Simulation summary

Ir₅Be₃Si₂ (P2₁2₁2₁, #19)
functional: DFT-r2SCAN
cell volume per atom: 12.2 A^3/atom

LiGdHg₂₂Cd₈S₃₂ (P4̄2m, #111)
functional: r2SCAN+rVV10
heat of formation: -0.44 eV per atom

(112̄8)-oriented Y₂RhAs₂ surface (P6₃/mmc, #194)
functional: DFT-r2SCAN
work function: 3.87 eV

MgIn₂N₂ (R3̄m, #166)
functional: DFT-HSE06
calculated lowest direct bandgap: 1.12 eV

Cs₂SrF₄ (Cmce, #64)
functional: r2SCAN+rVV10
volumetric mass density: 4.36 g/cm3
energy relative to the most stable decomposition products: 26 meV per atom
cohesive energy (E_coh): 4.48 eV per atom

Rb₃K₉SiTe₃F₁₀ (R32, #155)
functional: DFT-HSE06
net magnetization: 0.00 μB per atom

Sr₁₉SiO₂₀ (P2₁, #4)
functional: DFT-r2SCAN
heat of formation: -2.89 eV per atom

GeMo2O5 (C2/c), (10-1) surface
functional: r2SCAN+U
E_vac − E_VBM: 5.23 eV

YThRu₂ (Amm2, #38)
functional: DFT-r2SCAN
remark: the magnetic order is undecided
net magnetization: 0.06 μB per atom

BaSrLaAlO5 (Fmmm)
functional: DFT-HSE06
cell volume per atom: 14.9 A^3/atom

Tm₆ZnSb₂ (P6̄2m, #189)
functional: DFT-PBEsol
shear modulus μ: 37 GPa
Young's modulus of elasticity: 95 GPa

SmNi₄Sb₂ (I4/mcm, #140)
functional: DFT-r2SCAN
cell volume per atom: 16.2 A^3/atom